Simulation summary

* Cu3Al (I4/mmm): rSCAN (remark: doubtful: it includes the strain energy of another functional's geometry) total energy with respect to the Fm-3m structure -12.96 meV atom⁻¹
* hexagonal Rb2O (P6_3/mmc): SCAN+rVV10 (remark: doubtful: it relaxed to a cell whose proportions differ from the given one's by over 8%) total energy with respect to the Fm-3m structure 76.33 meV atom⁻¹
* hexagonal Mg2Ge (P-62m): revTPSS (remark: doubtful: it includes the strain energy of another functional's geometry) total energy with respect to the Fm-3m structure 26.59 meV atom⁻¹
* Au2Si (Cmcm): r2SCAN+rVV10 (remark: doubtful: it includes the strain energy of another functional's geometry) total energy with respect to the Fm-3m structure 50.30 meV atom⁻¹
* rhombohedral AuSr2As (R3m): PBEsol0 (remark: doubtful: it includes the strain energy of another functional's geometry) total energy with respect to the Fm-3m structure 100.4 meV atom⁻¹
* rhombohedral AuBa2As (R3m): r2SCAN meta-GGA total energy with respect to the Fm-3m structure 65.09 meV atom⁻¹
* rhombohedral HfSrF6 (R-3m): DFT (PBEsol) total energy with respect to the Fm-3m structure 69.87 meV atom⁻¹